aqueous H3PO4 cleavage of the B-N bond of the B(NH2)2-NHB(NH2)2 cluster, a model of boron nitride, plus 3 explicit H2O, etchant conc. 1 M, proceeding associatively; ωB97M-V/SMD//B3LYP-D4 (remark: this method missed its lab check; probably overstates the barrier, as another protonated group would leave first); Gibbs free energy barrier at 25 °C (largest rise from the reactants or any preceding minimum): 49.2 kJ/mol; log10(k_Eyring/s⁻¹) per bond at 25 °C with 1 mol/L etchant: 4.2
acid hydrolysis of the In–N bond in the InN cluster model In(OH)2(H2O)-NHIn(OH)2(H2O) by aqueous H3O⁺, 3 more waters included explicitly, 1 mol dm⁻³ etchant, proceeds by hydrolysis; ωB97M-V/C-PCM//B3LYP-D4 (remark: this method missed its lab check; the metal has fewer neighbors than in many solids, so may react far more easily than its film; the metal may hold too few waters; ωB97M-V's barriers on metals are below measured ones; forms with a further bridge, which can be much lower, were left out); Gibbs free energy barrier at 25 °C (largest rise from the reactants or any preceding minimum): 79.3 kJ/mol; log10(k_Eyring/s⁻¹) per bond at 25 °C with 1 mol/L etchant: -1.1
cleavage of the SiH-Si back bond (the Si-Si bond) by aqueous HF2⁻ and NH4⁺ at a corner of a ten-atom Si cluster capped with H, representing a Si(111) face, 3 additional explicit water molecules, 1 M preassociated etchant, direct pathway without an adduct, not the lowest pathway found; ωB97M-V/C-PCM//B3LYP-D4 (remark: this method missed its lab check); Gibbs free energy barrier at 25 °C (largest rise from the reactants or any preceding minimum): 127.4 kJ/mol
the aqueous cleavage of the Si-C bond of Si(OH)2-CH2 in the ring Si(OH)2CH2(SiH2CH2) (a cluster model of SiC or SiCO) by acid hydrolysis with H3O⁺, 3 further explicit waters, etchant at 1 mol/L, an alternative to the lowest path found, dissociative path; r2SCAN-D4/SMD//B3LYP-D4 (remark: this method missed its lab check; rough, as a constrained structure stands in for a saddle; probably too high, as the hydronium must stay beside the bond); Gibbs free energy barrier at 25 °C (largest rise from the reactants or any preceding minimum): 98.0 kJ/mol
aqueous reaction of HCl with GeF3-NHGe(OH)3 (a model cluster for the oxidised surface of germanium nitride) that breaks the Ge–N bond, explicit solvation by 3 extra waters, 1 molar etchant in preassociated form, associative channel; PBE0-D3(BJ)/SMD//B3LYP-D4 (remark: this method missed its lab check; rough, as its top isn't a saddle); Gibbs free energy barrier at 25 °C (largest rise from the reactants or any preceding minimum): 45.8 kJ/mol; log10 k (Eyring, per bond, k in s⁻¹, 25 °C, 1 M preassociated etchant): 4.8
aqueous oxidation of the Si-Si bond of SiH(OH)-SiH2 in the ring SiH(OH)(SiH2)5 (a cluster model of amorphous silicon) by HO2⁻, microsolvated by 3 additional H2O, c(etchant) = 1 mol/L, oxidation in multiple steps; ωB97M-V/C-PCM//B3LYP-D4 (remark: this method missed its lab check); Gibbs free energy barrier at 25 °C (largest rise from the reactants or any preceding minimum): 32.7 kJ/mol; log10(k_Eyring/s⁻¹) per bond at 25 °C with 1 mol/L etchant: 7.1
aqueous H2O2 oxidation of the Si-C bond in a Si(OH)F2-CH3 cluster representing low-k SiCOH, extra explicit H2O: 3, etchant: 1 mol/L, path: alternative to lowest found, mechanism: multistep oxidation; ωB97M-V/SMD//B3LYP-D4 (remark: this method missed its lab check); Gibbs free energy barrier at 25 °C (largest rise from the reactants or any preceding minimum): 149.1 kJ/mol
the aqueous cleavage of the Si-Si bond of Si(SiH3)(OH)2-SiH3 (a cluster model of silicon) by OH⁻, 4 further explicit waters, etchant at 1 mol/L, associative path; LC-ωPBE-D3(BJ)/SMD//B3LYP-D4 (remark: this method missed its lab check); Gibbs free energy barrier at 25 °C (largest rise from the reactants or any preceding minimum): 58.1 kJ/mol; log10(k_Eyring/s⁻¹) per bond at 25 °C with 1 mol/L etchant: 2.6
rupture of the Si-O bond in Si(OH)3-OC2H5, a deposited SiO2 cluster model, by H3PO4 (aq), plus 3 explicit H2O, etchant conc. 1 M, proceeding associatively; r2SCAN-D4/SMD//B3LYP-D4 (remark: this method missed its lab check); Gibbs free energy barrier at 25 °C (largest rise from the reactants or any preceding minimum): 50.9 kJ/mol; log10(k_Eyring/s⁻¹) per bond at 25 °C with 1 mol/L etchant: 3.9
cleavage of the Si–O bond by aqueous OH⁻ in the SiF3-OSiH3 cluster model of SiO2, 4 additional explicit waters, etchant concentration 1 mol/L, associative mechanism, alternative to the lowest-energy path located; ωB97M-V/SMD//B3LYP-D4 (remark: this method missed its lab check; rough, as a constrained structure stands in for a saddle); Gibbs free energy barrier at 25 °C (largest rise from the reactants or any preceding minimum): 65.8 kJ/mol
attack of OH⁻, accompanied by N(CH3)4⁺, that cleaves the Ge–Si bond of GeH3-SiH3 (a molecular model of SiGe) in water, microsolvated by 3 additional H2O, c(preassociated etchant) = 1 mol/L, direct path without an adduct; ωB97M-V/C-PCM//B3LYP-D4 (remark: this method missed its lab check; ωB97M-V's barriers for Ge and SiGe are far above those from measured etch rates); Gibbs free energy barrier at 25 °C (largest rise from the reactants or any preceding minimum): 100.8 kJ/mol; log10 k (Eyring, per bond, k in s⁻¹, 25 °C, 1 M preassociated etchant): -4.9
solution-phase Si-Si bond oxidation of SiH2(SiH3)-SiH3 (Si cluster model, oxidizer: H2O2, solvent: water), no further explicit waters, etchant at 1 mol/L, one-step oxidation; ωB97M-V/C-PCM//B3LYP-D4 (remark: this method missed its lab check); Gibbs free energy barrier at 25 °C (largest rise from the reactants or any preceding minimum): 169.2 kJ/mol; log10(k_Eyring/s⁻¹) per bond at 25 °C with 1 mol/L etchant: -16.8
aqueous oxidation of the Si-Sb bond of SiF3-SbH2 (a cluster model of antimony-doped silicon) by peracetic acid, microsolvated by 3 additional H2O, c(etchant) = 1 mol/L, oxidation in multiple steps; ωB97M-V/SMD//B3LYP-D4 (remark: this method missed its lab check); Gibbs free energy barrier at 25 °C (largest rise from the reactants or any preceding minimum): 50.0 kJ/mol; log10(k_Eyring/s⁻¹) per bond at 25 °C with 1 mol/L etchant: 4.0; log10 k_Eyring (second order, per bond, k in L mol⁻¹ s⁻¹, dilute limit, 25 °C): 4.0
aqueous-phase Hf–N bond scission by F⁻ in the model cluster HfF3-NHHf(OH)3 for the oxidised surface of hafnium nitride, 3 extra explicit H2O, [etchant] = 1 M, incoming ligand coordinates to the metal first; ωB97M-V/C-PCM//B3LYP-D4 (remark: this method missed its lab check; the metal has fewer neighbors than in many solids, so may react far more easily than its film; the metal may hold too few waters; ωB97M-V's barriers on metals are below measured ones; forms with a further bridge, which can be much lower, were left out); Gibbs free energy barrier at 25 °C (largest rise from the reactants or any preceding minimum): 114.9 kJ/mol; log10(k_Eyring/s⁻¹) per bond at 25 °C with 1 mol/L etchant: -7.3
the aqueous cleavage of the Si-O bond of SiF2-O in the ring SiF2O(SiH2O) (a cluster model of strained SiO2) by water (helped by H3PO4), 3 further explicit waters, etchant at 1 mol/L, associative path; PBE0-D3(BJ)/SMD//B3LYP-D4 (remark: this method missed its lab check; rough, as its top isn't a saddle); Gibbs free energy barrier at 25 °C (largest rise from the reactants or any preceding minimum): 26.0 kJ/mol; log10(k_Eyring/s⁻¹) per bond at 25 °C with 1 mol/L etchant: 8.2
Ge–Si bond oxidation by peracetic acid in water (GeH(SiH3)2–SiH3 cluster model of SiGe), extra explicit H2O: 3, etchant: 1 mol/L, path: alternative to lowest found, mechanism: multistep oxidation; r2SCAN-D4/SMD//B3LYP-D4 (remark: this method missed its lab check; rough, as a constrained structure stands in for a saddle; ωB97M-V's barriers for Ge and SiGe are far above those from measured etch rates); Gibbs free energy barrier at 25 °C (largest rise from the reactants or any preceding minimum): 75.3 kJ/mol
cleavage of the Si–N bond of the silicon nitride cluster model SiF3-NHSiH3 by HF in aqueous solution, plus 2 explicit H2O, etchant conc. 1 M, proceeding associatively; r2SCAN-D4/SMD//B3LYP-D4 (remark: this method missed its lab check; rough, as its top isn't a saddle; ωB97M-V's Si-N barriers are far below those from measured etch rates); Gibbs free energy barrier at 25 °C (largest rise from the reactants or any preceding minimum): 41.5 kJ/mol; log10(k_Eyring/s⁻¹) per bond at 25 °C with 1 mol/L etchant: 5.5
hydrolysis of the In–As bond in the InAs cluster model In(OH)2(H2O)-AsH2 by H2O in aqueous solution, hydrolytic cleavage in neat water with 2 additional explicit waters; r2SCAN-D4/SMD//B3LYP-D4 (remark: this method missed its lab check; the metal has fewer neighbors than in many solids, so may react far more easily than its film; the metal may hold too few waters; ωB97M-V's barriers on metals are below measured ones); Gibbs free energy barrier at 25 °C (largest rise from the reactants or any preceding minimum): 93.4 kJ/mol; log₁₀(k_TST/s⁻¹) per bond (pure H₂O, 25 °C): -3.6
the aqueous oxidation of the Si-Si bond of SiF3-SiH(SiH3)2 (a cluster model of silicon) by H2O2, 3 further explicit waters, etchant at 1 mol/L, multistep oxidation; ωB97M-V/SMD//B3LYP-D4 (remark: this method missed its lab check); Gibbs free energy barrier at 25 °C (largest rise from the reactants or any preceding minimum): 59.2 kJ/mol; log10(k_Eyring/s⁻¹) per bond at 25 °C with 1 mol/L etchant: 2.4; log10 k_Eyring (second order, per bond, k in L mol⁻¹ s⁻¹, dilute limit, 25 °C): 2.4
aqueous-phase scission of the silicon–oxygen bond in Si(OH)2F-OSi(OH)3 (a molecular model for SiO2) by HF, no added explicit waters, c(etchant) = 1 mol dm⁻³, alternative associative mechanism, the lowest path found being another; PBE0-D3(BJ)/SMD//B3LYP-D4 (remark: this method missed its lab check); Gibbs free energy barrier at 25 °C (largest rise from the reactants or any preceding minimum): 102.5 kJ/mol
aqueous-phase scission of the yttrium–oxygen bond in YF2(H2O)-OY(OH)2(H2O) (a molecular model for Y2O3) by H3PO4, 3 extra explicit H2O, [etchant] = 1 M, incoming ligand coordinates to the metal first; r2SCAN-D4/SMD//B3LYP-D4 (remark: this method missed its lab check; rough, as its top isn't a saddle; the metal has fewer neighbors than in many solids, so may react far more easily than its film; the metal may hold too few waters; ωB97M-V's barriers on metals are below measured ones; forms with a further bridge, which can be much lower, were left out); Gibbs free energy barrier at 25 °C (largest rise from the reactants or any preceding minimum): 34.0 kJ/mol; log10(k_Eyring/s⁻¹) per bond at 25 °C with 1 mol/L etchant: 6.8
the aqueous oxidation of the Si-H bond of Si-H on the dimer of a nine-atom cage cut from Si(100) and capped with H (a cluster model of silicon) by ClO⁻, 3 further explicit waters, etchant at 1 mol/L, multistep oxidation; LC-ωPBE-D3(BJ)/SMD//B3LYP-D4 (remark: this method missed its lab check; only the oxidant's O transfer was searched, and its Cl transfer may be much faster); Gibbs free energy barrier at 25 °C (largest rise from the reactants or any preceding minimum): 115.5 kJ/mol; log10(k_Eyring/s⁻¹) per bond at 25 °C with 1 mol/L etchant: -7.5
the aqueous cleavage of the Si-N bond of Si(NH2)2(OH)-N(SiH3)2 (a cluster model of silicon nitride) by H2F3⁻, 3 further explicit waters, etchant at 1 mol/L, an alternative to the lowest path found, associative path; PBE0-D3(BJ)/SMD//B3LYP-D4 (remark: this method missed its lab check; the vibrations don't confirm a saddle; ωB97M-V's Si-N barriers are far below those from measured etch rates); Gibbs free energy barrier at 25 °C (largest rise from the reactants or any preceding minimum): 76.9 kJ/mol